DFT results

Sr4Pd3In [Pmm2] by r²SCAN => g(E_F) 0.41 per eV per atom